Computed values

Crystal, System, Theory, Remark, Result
Ge(111) surface with each topmost Ge atom bonded to one H atom, "etch step (*Ge)3GeH + MeOH(g) → (*Ge)3Ge(OCH3) + H2(g) (MeOH replacing H), 1.25 nm² cell", r2SCAN+rVV10, this method missed its lab check on barriers, "reaction barrier measured from the adsorbed initial state 1.64 eV; TS energy relative to isolated reactants 1.43 eV; activation energy of the reverse reaction starting from the adsorbed products 1.62 eV; max(E_later − E_earlier) over all pairs of states on the reaction pathway, desorption included 1.64 eV"
α-quartz SiO2(0001) with 9.7 geminal silanols per nm², "etch step (*O)2Si(OH)2 + HF(g) + NH3(g) → (*O)SiF(OH)2 + *OH + NH3(g) (HF breaking the Si-O back bond, with NH3 as the proton's relay), 1.44 nm² cell", r2SCAN+rVV10, this method missed its lab check on barriers; a lower path may exist, reaction barrier with respect to the adsorbed reactant 1.44 eV
(2×1)-reconstructed Si0.5Ge0.5(100) surface with each dimer atom capped by a single hydrogen atom, "reaction Si-H* + Si2Cl6 → Si-Si(SiCl3)Cl2* + HCl (ligand exchange on a hydrogen-ended surface; SiCl3 = trichlorosilyl), 1.22 nm² cell", r2SCAN+rVV10, not checked against measurements; one random arrangement of the alloy, "activation energy with respect to the adsorbed reactant 1.84 eV; E_TS relative to separated reactants 1.36 eV; reverse reaction barrier relative to the adsorbed product state 1.03 eV; max(E_j − E_i) over all states i and later states j of the reaction path, including the desorbed state 1.84 eV"
H-terminated Si(110) except at the reaction site, "reaction CH3* + H* → CH4(g) (recombinative desorption) at two top atoms that face each other across a trough (Si-CH3 and Si-H), 1.25 nm² cell", rev-vdW-DF2//r2SCAN+rVV10, r2SCAN+rVV10 missed its lab check on barriers, ΔE‡ (from the start of the path) 2.77 eV; reverse reaction barrier relative to the adsorbed product state 0.88 eV
β-Si3N4(0001) surface with 6.0 NH2/nm² and 6.0 NH/nm², "reaction N-H* + SiMe2(NMe2)2 → N-SiMe2(NMe2)* + HNMe2 (first ligand exchange), 1.50 nm² cell", RPBE//r2SCAN+rVV10, r2SCAN+rVV10 missed its lab check on barriers, "activation energy (largest minimum-to-saddle rise) 2.44 eV; reverse activation energy, taken as the largest rise from a minimum to a saddle point 2.19 eV"